formula  space group  system  theory  remark  result
ordered Hf₀.₅Zr₀.₅O₂  Pmmn  +1% uniaxial strain parallel to [010]  BLYP  -  ΔE vs. the undeformed cell 0.620 meV/atom; applied uniaxial stress (σ > 0 for tension) 1.840 GPa
InVSe4  P21/c  -1% uniaxial strain along [010]  MACE-MPA-0 (machine-learned potential)  -  ΔE vs. the undeformed cell 0.575 meV/atom; applied uniaxial stress (σ > 0 for tension) -0.839 GPa
Ta₃VN₄O₄  Cm  +1.5% uniaxial strain parallel to [010]  RPBE  -  ΔE vs. the undeformed cell 2.359 meV/atom; applied uniaxial stress (σ > 0 for tension) 3.769 GPa
ZrCo₂  Fd3̄m  biaxially strained by +0.5% in the (001) plane  PET-OMat-S (machine-learned potential)  -  ΔE vs. the undeformed cell 0.505 meV/atom; mean in-plane stress σ_∥ (positive = tensile) 1.161 GPa
ordered Si₀.₅Ge₀.₂₅Sn₀.₂₅  Pmm2  biaxially strained by -0.8% in the (001) plane  SevenNet-l3i5 (machine-learned potential)  -  ΔE vs. the undeformed cell 1.089 meV/atom; mean in-plane stress σ_∥ (positive = tensile) -0.891 GPa
MgZnSi2O6  R3  +1.5% biaxial strain in the (10-10) plane  MACE-MPA-0 (machine-learned potential)  -  ΔE vs. the undeformed cell 4.175 meV/atom; mean in-plane stress σ_∥ (positive = tensile) 4.681 GPa
PdNiGeSi  Pm  +3% biaxial strain in the (001) plane  PET-OMat-S (machine-learned potential)  -  ΔE vs. the undeformed cell 13.53 meV/atom; mean in-plane stress σ_∥ (positive = tensile) 4.881 GPa
Mg₂GaAl₃O₈  C2/m  biaxially strained by -2.4% in the (100) plane  MACE-MPA-0 (machine-learned potential)  -  ΔE vs. the undeformed cell 11.64 meV/atom; mean in-plane stress σ_∥ (positive = tensile) -8.179 GPa
BiSbSTe2  -  sheet, +4.5% biaxial strain in its plane  PBEsol  -  ΔE vs. the undeformed cell 29.52 meV/atom; mean in-plane 2D stress (positive = tensile) 3.222 N/m
Au₃In₄Sn₂  P3̄m1  +2.25% strain along [0001], no Poisson relaxation  PET-OMat-S (machine-learned potential)  -  ΔE vs. the undeformed cell 2.200 meV/atom; applied uniaxial stress (σ > 0 for tension) 1.256 GPa
NaSn₂As₂  R3̄m  biaxially strained by -1.5% in the (0001) plane  PET-OMAD-S (machine-learned potential)  -  ΔE vs. the undeformed cell 3.295 meV/atom; mean in-plane stress σ_∥ (positive = tensile) -1.428 GPa
TiTa3Co8  P-4m2  -2% biaxial strain in the (001) plane  PBEsol  doubtful  ΔE vs. the undeformed cell 13.92 meV/atom
NaCl-type lanthanum nitride  -  +2.4% strain along [001], no Poisson relaxation  r2SCAN+rVV10  -  ΔE vs. the undeformed cell 6.931 meV/atom; applied uniaxial stress (σ > 0 for tension) 4.865 GPa
CaHgOS  P63mc  +0.8% biaxial strain in the (0001) plane  r2SCAN  -  ΔE vs. the undeformed cell 0.888 meV/atom; mean in-plane stress σ_∥ (positive = tensile) 0.892 GPa
Mg₄MnO₅  I4/mmm  biaxially strained by -1% in the (001) plane  rigid-ion Morse (force field)  -  ΔE vs. the undeformed cell 1.993 meV/atom; mean in-plane stress σ_∥ (positive = tensile) -3.324 GPa
ordered W₀.₅Mo₀.₅Al₅  P312  under biaxial strain of +2% in the (101̄0) plane, other dimensions fixed  EAM (force field)  -  ΔE vs. the undeformed cell 5.875 meV/atom; mean in-plane stress σ_∥ (positive = tensile) 2.567 GPa
CaCdS2O8  Amm2  +2.4% uniaxial strain along [100], other dimensions held  PBEsol  -  ΔE vs. the undeformed cell 2.799 meV/atom; applied uniaxial stress (σ > 0 for tension) 3.384 GPa
Ba2ZrTiO6  P4/mmm  +1% biaxial strain in the (100) plane  PBE+U  -  ΔE vs. the undeformed cell 2.775 meV/atom; mean in-plane stress σ_∥ (positive = tensile) 2.998 GPa
rutile-type zirconia  -  biaxially strained by -2.4% in the (100) plane  rigid-ion Morse (force field)  -  ΔE vs. the undeformed cell 14.95 meV/atom; mean in-plane stress σ_∥ (positive = tensile) -7.843 GPa
AuCuSn₈  C222  under biaxial strain of -3.6% in the (100) plane, other dimensions fixed  SevenNet-l3i5 (machine-learned potential)  -  ΔE vs. the undeformed cell 24.67 meV/atom; mean in-plane stress σ_∥ (positive = tensile) -4.758 GPa
rubidium hexafluorosilicate  Fm3̄m  +0.5% uniaxial strain parallel to [111]  vdW-DF  -  ΔE vs. the undeformed cell 0.024 meV/atom; applied uniaxial stress (σ > 0 for tension) 0.097 GPa
InGa₂N₃  Cm  biaxially strained by -2% in the (100) plane  SevenNet-0 (machine-learned potential)  -  ΔE vs. the undeformed cell 8.666 meV/atom; mean in-plane stress σ_∥ (positive = tensile) -5.376 GPa
B₂NP  P3m1  +3% strain along [0001], no Poisson relaxation  r2SCAN  -  ΔE vs. the undeformed cell 15.42 meV/atom; applied uniaxial stress (σ > 0 for tension) 18.27 GPa
Cr3Si-type trimolybdenum silicide  -  biaxially strained by -1% in the (110) plane  PBEsol  -  ΔE vs. the undeformed cell 4.507 meV/atom; mean in-plane stress σ_∥ (positive = tensile) -4.924 GPa
GaAl₂N₃  P3m1  under biaxial strain of +2% in the (112̄0) plane, other dimensions fixed  PBEsol  -  ΔE vs. the undeformed cell 12.43 meV/atom; mean in-plane stress σ_∥ (positive = tensile) 9.047 GPa
barium antimonate  P3̄1m  biaxially strained by +0.8% in the (0001) plane  PBEsol  -  ΔE vs. the undeformed cell 1.506 meV/atom; mean in-plane stress σ_∥ (positive = tensile) 1.966 GPa
Sn₄SSeTe₂  Pm  under biaxial strain of +1.6% in the (001) plane, other dimensions fixed  LDA  -  ΔE vs. the undeformed cell 3.326 meV/atom; mean in-plane stress σ_∥ (positive = tensile) 1.319 GPa
PbCdTe₂  R3̄m  biaxially strained by -1.5% in the (0001) plane  PET-OMat-S (machine-learned potential)  -  ΔE vs. the undeformed cell 2.483 meV/atom; mean in-plane stress σ_∥ (positive = tensile) -0.830 GPa
SnSe2  -  sheet, -1.2% uniaxial strain in its plane, at right angles to a shortest lattice vector  PBE  -  ΔE vs. the undeformed cell 1.117 meV/atom; 2D uniaxial stress σ (positive in tension) -0.684 N/m
Ba₃ZrTi₂O₉  P4mm  biaxially strained by -1% in the (001) plane  rigid-ion Morse (force field)  doubtful  ΔE vs. the undeformed cell 2.577 meV/atom; mean in-plane stress σ_∥ (positive = tensile) -3.123 GPa
TiSi₂O₆  C222  biaxially strained by +0.75% in the (001) plane  PBEsol  -  ΔE vs. the undeformed cell 0.488 meV/atom; mean in-plane stress σ_∥ (positive = tensile) 0.804 GPa
InGa₂PSb₂  Imm2  +2.4% uniaxial strain parallel to [100]  PBEsol  -  ΔE vs. the undeformed cell 3.659 meV/atom; applied uniaxial stress (σ > 0 for tension) 1.775 GPa